Simulation summary

Calculations on ordered In0.6Ga0.4N (#8) with HSE06 hybrid DFT yield a calculated largest energy gap near the Fermi level of 1.022 eV and a calculated electronic gap between occupied and empty levels of 1.022 eV.
With r2SCAN meta-GGA, we obtain for the (10-10) face of MgLaPd2Ge2 (#164) (15.0 Å slab) an electron work function of 4.38 eV.
Calculations on Ge substituting for N (site 2 of 2) in orthorhombic ZnSiN2 (Pna21) (1 in 16) with RS-DDH yield a calculated electronic gap between occupied and empty levels of 1.472 eV, a cell spin magnetic moment of 1 Bohr magnetons and a maximum spin magnetic moment on a single atom of 0.294 Bohr magnetons.
With HISS, we obtain for a neutral In antisite on the Ti site (site 4 of 4) in Ti6InBi (#38) (supercell of 32 atoms) a DOS near EF (about ±0.4 eV) of 0.709 states/eV per atom.
With DFT (PBEsol), we obtain for the (001) face of Hf2Ta2C3 (#12) (5.3 Å slab) a surface energy of 2.76 J m-2.
With r2SCAN meta-GGA, we obtain for Co4Ni8Cu (#12) a magnetic moment per atom of 1.03 μB per atom.
With HSE06 hybrid DFT, we obtain for the (10-10) face of CoNi2Zn (#166) (4.3 Å slab) an electron work function of 4.27 eV.
Calculations on the (100) face of dirubidium chromium tetrachloride (Rb2CrCl4) (#139) (12.4 Å slab) with DFT (PBEsol) yield a magnetic moment per atom of 0.57 μB per atom.
With HSE06 hybrid DFT, we obtain for a Ti-for-Al substitution in WAl12 (#204) (with 2.08% titanium) a DOS near EF (about ±0.4 eV) of 0.282 states/eV per atom.
Calculations on Cs4PbGe3Sb4 (Cm) with DFT (PBEsol) yield a cell volume per atom of 36.8 Å³/atom.
Calculations on the (100) face of Ag2CuSnSe4 (#82) (14.7 Å slab) with HSEsol (remark: doubtful: it includes the strain energy of another functional's geometry) yield a surface energy of 0.48 J m-2.
With HSE06+D3, we obtain for GeGaSbSe (#156) (remark: doubtful: the cells may differ in a second way, such as a distortion that only some of them made, so their differences needn't come from the stated change) a calculated band gap Eg of 1.01 eV.
Calculations on Nb4W3 (#1) with DFT (PBEsol) (remark: doubtful: it relaxed to a cell whose proportions differ from the given one's by over 8%) yield a DOS near EF (about ±0.4 eV) of 0.790 states/eV per atom.
Calculations on a neutral Te antisite on the S site (next to 1 Sn and 2 Te) in a sheet of SnTeS4 (supercell of 36 atoms) with HLE16 (remark: doubtful) yield an ionization energy of 7.65 eV.
With DFT-LDA, we obtain for the (110) face of ScTiCo2 (#225) (4.3 Å slab) (remark: doubtful: it includes the strain energy of another functional's geometry) a surface energy of 1.98 J m-2.
Calculations on a neutral Cu vacancy in Ag7Cu (I4/mmm) (32-atom cell) with r2SCAN+rVV10 yield a DOS near EF (about ±0.4 eV) of 0.265 states/eV per atom.
Calculations on CsKLiSb (#11) with PBEsol+D3 yield an electron band mass of 0.16 m0.
With DFT-LDA, we obtain for a (001)-oriented film of MoRu6 (roughly 12 Å in thickness, a {210} face of the cubic parent, outermost ruthenium substituted with iron) an electron work function of 4.56 eV.
Calculations on the (100) face of CuHg2BS4 (#82) (10.9 Å slab) with r2SCAN meta-GGA yield a nearest-neighbor distance averaged over all atoms of 2.098 Å, a vertical distance between the film's topmost and bottommost nuclei of 11.36 Å and a shortest interatomic distance d_min of 1.839 Å.
With HSEsol, we obtain for a B-for-C substitution in Mn(dca)2 (MnC4N6) (#136) (with 12.5% boron) (remark: not the ground state; doubtful: the cell isn't fully relaxed) a calculated largest energy gap near the Fermi level of 3.192 eV, a calculated electronic gap between occupied and empty levels of 3.192 eV, a cell spin magnetic moment of 9 Bohr magnetons and a maximum spin magnetic moment on a single atom of 4.370 Bohr magnetons.
Calculations on the (110) face of La5SnTe4 (#87) (14.4 Å slab) with MACE-MPA-0 (machine-learned potential) yield a surface energy of 0.56 J m-2.
Calculations on a Sn-for-Ge substitution in Sc4Ge3 (#220) (with 8.33% tin) with r2SCAN meta-GGA yield a DOS near EF (about ±0.4 eV) of 0.485 states/eV per atom.
With optPBE-vdW, we obtain for the neutral Ba vacancy in NaBa3SbO6 (#167) (supercell of 44 atoms) a cell spin magnetic moment of 2 Bohr magnetons and a maximum spin magnetic moment on a single atom of 0.120 Bohr magnetons.
With r2SCAN meta-GGA, we obtain for GaAl3PSb3 (R3m) a cell volume per atom of 27.1 Å³/atom.
Calculations on a sheet of W4SnS10 (Cm) (2 layers) with r2SCAN+D3(BJ) (remark: doubtful) yield an electron affinity (EA) of 5.54 eV.
Calculations on a neutral H interstitial defect in ordered Pb2CdS1.5Se1.5 (#12) (supercell of 36 atoms) with DFT (PBEsol) yield a maximum change in position of a host atom of 0.388 Å.
With DFT-LDA, we obtain for a Cu-for-Ni substitution (6-fold site) in Ni2AgAl3 (#156) (1/8 substitution) a DOS near EF (about ±0.4 eV) of 0.498 states/eV per atom.
With HSE06 hybrid DFT, we obtain for the neutral Sb vacancy (site 5 of 7) in InGa5AlSb7 (#8) (supercell of 42 atoms) a calculated electronic gap between occupied and empty levels of 0.000 eV.
With DFT-LDA, we obtain for La6Ga2NO (#225) a DOS near EF (about ±0.4 eV) of 0.530 states/eV per atom.
With DFT (PBEsol), we obtain for Sr3Cr2O8 (C2) a frequency of the lowest Γ-point optical mode (negative values denote imaginary frequencies) of 20.62 1/cm.
With r2SCAN meta-GGA, we obtain for a neutral Si vacancy (site 2 of 4) in CaY3Si8 (P-4m2) (48-atom cell) a DOS near EF (about ±0.4 eV) of 0.321 states/eV per atom.
Calculations on a (100)-oriented film of Ca2CuFeO3S (thickness of about 8 Å, with substitution of the outermost Fe by Al) with optPBE-vdW yield a magnetic moment per atom of 0.23 μB per atom.